Calculated properties

O₃W [#129] by DFT-r2SCAN (remark: without LO-TO splitting) -> highest phonon wavenumber at q = 0 (without LO–TO splitting) 1056 cm⁻¹